Simulation summary

We ran r²SCAN on LiMgAlF6 [P312] and found that its theoretical Eg^dir is 8.91 eV. When PtGeS [Pca21] (temperature: 300) is calculated with Boltzmann equation in r²SCAN+rVV10, the direction-averaged lattice thermal conductivity κL at 300 K from dispersion-corrected r2SCAN is 25.7 W/m·K, the smallest eigenvalue of the κL tensor at 300 K (r2SCAN-BTE) is 21.96 W/m·K, the lattice thermal conductivity anisotropy ratio κ_max/κ_min at 300 K (BTE, r2SCAN) is 1.32, the average relative linewidth ⟨Γ/ω⟩ at 300 K from the r2SCAN phonon Boltzmann equation is 0.26 % and the Wigner coherence term as a fraction of the total lattice thermal conductivity at 300 K (r2SCAN, Boltzmann transport) is 0.19 %. We ran AMSET without the carriers' screening of phonons (r²SCAN's bands fitted to HSE06's, with spin-orbit coupling) on PbCuScTe3 [Cmcm] (temperature: 600, bands: hse06, carriers: electrons, doping: 19) and found that its S (AMSET, ne = 10¹⁹ cm⁻³, T = 600 K) is -318 μV K⁻¹, its AMSET power factor at 600 K and optimal electron doping is 8.8 μW/(cm K²), its AMSET power factor at 600 K and optimal electron doping along the most favourable axis is 13.6 μW/(cm K²), its best-to-worst-axis S²σ ratio at 600 K from AMSET, at the electron concentration that maximizes the best-axis S²σ is 3.7 and its maximum n-type thermoelectric figure of merit at 600 K for an assumed κL is 0.40. When rock-salt PbTe [Fm-3m] (spin-unpolarized) is calculated with r²SCAN+rVV10, the D_calc is 8.12 g cm⁻³ and the cohesive energy is 3.29 eV per atom. In experiments on PbTe (Fm-3m), the cohesive energy is 465 kJ/mol (heats of formation). In experiments on PbTe (rock salt, Fm-3m), the density is 8.2 g/cm³ (300 K). When Cu4MgTa3O12 [R3] (temperature: 300) is calculated with Boltzmann equation in PET-OMat, on a structure that the potential relaxed and DFT didn't, the mean phonon thermal conductivity κph at 300 K from the Peierls-Boltzmann equation with a learned interatomic potential is 2.57 W/m·K, the largest principal value of the lattice thermal conductivity tensor at 300 K (machine learning interatomic potential, phonon BTE) is 3.06 W/m·K, the smallest principal value of the MLIP-based BTE lattice thermal conductivity tensor at 300 K is 2.32 W/m·K, the ratio of maximum to minimum directional lattice thermal conductivity at 300 K from the Boltzmann transport equation with a machine learning interatomic potential is 1.32, the Tr(κL)/3 of the isotope-pure crystal at 300 K from the phonon Boltzmann equation with an ML interatomic potential is 2.58 W/m·K and the mean ratio of phonon linewidth to phonon frequency at 300 K from the Boltzmann equation with MLIP force constants is 3.39 %. We ran r²SCAN+rVV10 on GeTe4 [I-42d] and found that its D_calc is 5.53 g cm⁻³, its decomposition energy (negative if stable) is 57 meV atom⁻¹ and its cohesive energy is 2.79 eV per atom. When Co2Pt [Cmcm] is calculated with r²SCAN, the volume is 12.4 Å³ per atom. When PbBiNiVO6 [R3] (double counting: following, bands: r2scan, kelvin: 600, wavelength: 633) is calculated with r²SCAN+DMFT at 600 K with no U on the anions, the theoretical paramagnetic bandgap Eg in the dynamical mean-field theory optics calculation is 1.9 eV, the 633 nm optical reflectivity within DMFT is 33 %, the α(633 nm) from DMFT is 5.8 per μm, the E(α = 5 μm⁻¹) in DMFT (insulator) is 1.9 eV and the DMFT-calculated solar absorptivity of the insulator at a film thickness of 200 nm is 39 %.